First-principles data

Task: estimate the PBE result for a (11-20)-oriented surface of InGaNAs (space group R3m, no. 160) (3.7-Å-thick slab).
Answer: mean nearest-neighbour (NN) spacing 2.112 Å, extent of the slab's atomic coordinates along the surface normal 3.014 Å and minimum nearest-neighbour distance 1.881 Å

Q: What does PBE give for a (100)-oriented surface of RuSe2 (space group Pnnm, no. 58) (12.3-Å-thick slab)?
A: The mean nearest-neighbour (NN) spacing is 2.424 Å, the extent of the slab's atomic coordinates along the surface normal is 11.79 Å and the minimum nearest-neighbour distance is 2.353 Å.